the reaction 7/5 WO2Cl2(g) + 4/5 SiH(CH3)3(g) → W(s) + 2/5 WOCl3(g) + 4/5 SiCl2(g) + 12/5 CO(g) + 4 H2(g)
functional: ωB97M(2) with measured sublimation enthalpies
remark: the same calculation in ωB97M-V missed its lab check
ΔHr at 298 K: 5.82 eV

the reaction MoCp(CO)2(NO)(g) + 7/2 O3(g) → Mo(s) + 4 CO2(g) + 3 CO(g) + 1/2 N2(g) + 5/2 H2O(g)
functional: ωB97M-V with measured sublimation enthalpies
remark: this method missed its lab check
ΔHr at 298 K: -30.59 eV